First-principles data

monoclinic Fe1 K1 Se2 (space group C2/c), $\mathrm{Mn_{Fe}}$ defect, 1 out of 8 by DFT-LDA → net spin magnetisation per cell 0.920 Bohr magnetons, largest local magnetic moment (spin contribution) 3.377 Bohr magnetons